{"formula": "low-density a-InGaZnO4 model with ρ = 5.53 g·cm⁻³", "case": "O atom (bonded to 1 In, 1 Ga and 2 Zn; to 1 In, 1 Ga and 1 Zn without the defect; 3.34 Å from the defect) at an O vacancy (charge 0; the missing O was bonded to 2 In and 1 Ga; nearest metals In at 1.5 Å, Ga at 1.7 Å, In at 2.5 Å, Zn at 3.2 Å and In at 3.5 Å)", "xc": "DFT (r2SCAN)", "remark": "not checked against measurements; a learned potential made the glass; with the core hole its sign may differ", "initial-state O 1s binding-energy shift (relative to its element's mean in the defect-free film) [eV]": -0.16, "initial-state O 1s binding-energy shift (relative to the same atom without the defect) [eV]": 0.17}